DFT results

Q: What does r²SCAN+rVV10 give for SrCaPtAl [R3m]?
A: The density of states at the Fermi level is 0.72 per eV per atom.

Task: estimate the r²SCAN result for Ce2Zn5Pb [Cmcm].
Answer: density of states at the Fermi level 0.55 per eV per atom

Task: estimate the r²SCAN result for HfRhCuZn [I-4m2].
Answer: density of states at the Fermi level 0.25 per eV per atom

Q: What does r²SCAN give for TiCrSi [P-62m]?
A: The density of states at the Fermi level is 0.32 per eV per atom.

Task: estimate the r²SCAN result for La5CoAu2 [Pbam].
Answer: density of states at the Fermi level 1.09 per eV per atom

Q: What does r²SCAN+U give for Ba3ZnFe2O9 [P-3m1]?
A: The density of states at the Fermi level is 0.35 per eV per atom.

Task: estimate the r²SCAN result for Ba2Mn3Sb2O2 [I4/mmm].
Answer: density of states at the Fermi level 0.16 per eV per atom

Task: estimate the r²SCAN result for ZnTi4N3 [P6_3/mmc].
Answer: density of states at the Fermi level 0.53 per eV per atom

Task: estimate the r²SCAN result for Cr2Pt9Zn [P4/mmm].
Answer: density of states at the Fermi level 0.95 per eV per atom

Task: estimate the r²SCAN result for ScPd2Si2 [I4/mmm].
Answer: density of states at the Fermi level 0.51 per eV per atom

Q: What does r²SCAN give for ZrPd6Cu5 [Cmmm]?
A: The density of states at the Fermi level is 0.34 per eV per atom.

Task: estimate the r²SCAN result for Mn2FeGeC [C2/m].
Answer: density of states at the Fermi level 0.38 per eV per atom

Q: What does r²SCAN give for Ag6MnSe4 [I-42m]?
A: The density of states at the Fermi level is 0.015 per eV per atom.

Task: estimate the r²SCAN result for NbMo4Ir5 [P4/mmm].
Answer: density of states at the Fermi level 0.55 per eV per atom

Task: estimate the r²SCAN result for Ba2Sr5Au4 [C2/m].
Answer: density of states at the Fermi level 0.55 per eV per atom

Task: estimate the r²SCAN result for MnIrGa [Pnma].
Answer: density of states at the Fermi level 0.33 per eV per atom

Task: estimate the r²SCAN result for La4PtSn3 [Pmm2].
Answer: density of states at the Fermi level 0.64 per eV per atom

Task: estimate the r²SCAN result for La2IrPtIn4 [Amm2].
Answer: density of states at the Fermi level 0.60 per eV per atom

Q: What does r²SCAN give for BaZr5N7 [Cmcm]?
A: The density of states at the Fermi level is 0.15 per eV per atom.

Task: estimate the r²SCAN result for Ca2Ni3RhSi4 [P-4m2].
Answer: density of states at the Fermi level 0.38 per eV per atom

Q: What does r²SCAN give for MoPt12Al3 [P4/mmm]?
A: The density of states at the Fermi level is 0.52 per eV per atom.

Task: estimate the r²SCAN result for LaMnGe3 [Cmmm].
Answer: density of states at the Fermi level 0.41 per eV per atom

Q: What does r²SCAN give for Hf4Ti2Ga3C3 [C2/c]?
A: The density of states at the Fermi level is 0.31 per eV per atom.

Q: What does r²SCAN give for Pd5Sn2 [Cccm]?
A: The density of states at the Fermi level is 0.37 per eV per atom.